Simulation summary

HSE06 predicts that rhombohedral RuCuAl4 (R-3m) (remark: without LO-TO splitting) has an ω_max(Γ) of 323 1/cm.